| compound | space group | system | method | remark | result |
|---|---|---|---|---|---|
| BaTaTe3 | P63/mmc | - | GGA-PBEsol | - | unit-cell parameter a 7.673 Å; c-axis lattice parameter 6.093 Å; ρ 7.495 g/cm³; mean NN distance 2.980 Å |
| Mn5Si3 | P63/mcm | +3% biaxial strain in the (0001) plane | GGA-PBEsol | - | perpendicular strain ε_⊥ along the (0001) normal -1.676 % |
| hafnium zirconate | P-4m2 | -1.6% isotropic strain within the (110) plane | GW (G0W0@PBE) | - | calculated bandgap energy 5.81 eV |
| κ-Co3AlC | - | - | r²SCAN | doubtful | average DOS within approximately ±0.2 eV of the Fermi level 0.454 states/eV per atom |